Calculated properties

wurtzite GaN, Mn_{Ga}-N_{i} associate, charge +1, spin 2, about Cs symmetry, nucleus: Ga with 4 N at 1.93 to 1.96 Å, 3.22 Å from the atom with the most spin, mean of 2 alike
functional: DD-PBE0 on HSE06 geometries
remark: a state with opposed spins is lower; not HSE06's ground state; the isotropic part lacks core polarization
isotropic hf interaction constant a of ⁶⁹Ga: 16.9 MHz
b(⁶⁹Ga) (axial hf term, A∥ = a + 2b): 1.18 MHz

β-Ga2O3 (C2/m, No. 12), Li_{Ga}-Zr_{Ga} associate, charge +1, spin 1, on the Ga site with 4 O at a mean 1.84 Å and the Ga site with 6 O at a mean 2.00 Å, about C1 symmetry, nucleus: Ga with 6 O at 1.93 to 2.06 Å, 2.01 Å from the atom with the most spin
functional: PBEsol on HSE06 geometries
remark: the isotropic part lacks core polarization
isotropic hf interaction constant a of ⁶⁹Ga: -37.1 MHz
b(⁶⁹Ga) (axial hf term, A∥ = a + 2b): -0.47 MHz

zinc-blende GaAs (F-43m, No. 216), B_{Ga}-Ga_{As} associate, charge -1, spin 1/2, about Cs symmetry, nucleus: Ga with 1 Ga at 2.43 Å and 3 As at 2.48 to 2.50 Å, 2.43 Å from the atom with the most spin
functional: DD-PBE0 on HSE06 geometries
remark: rough, as it's sensitive to the k-mesh; the isotropic part lacks core polarization
isotropic hf interaction constant a of ⁶⁹Ga: -51.4 MHz
b(⁶⁹Ga) (axial hf term, A∥ = a + 2b): 0.30 MHz